Calculated properties

Compound  Case  Method  Remark  Change in adsorption energy from the clean surface (positive if weaker) [eV]
HCOOH adsorbed on Ru(10-15) precovered with 1.2 chd per nm²  1.69 nm² cell, chd: 1,3-cyclohexadiene  optB88-vdW//rev-vdW-DF2  the same calculation in rev-vdW-DF2 missed its lab check on clean surfaces; an adsorbed state may be short-lived; the clean surface's cell may differ in width  0.14
Mo(PhMe)2 adsorbed on Mo(110) precovered with 9.1 O per nm²  1.75 nm² cell  rev-vdW-DF2  this method missed its lab check on clean surfaces; includes a transfer of charge that depends on the cell, and is probably overstated; it binds differently on the clean surface  0.43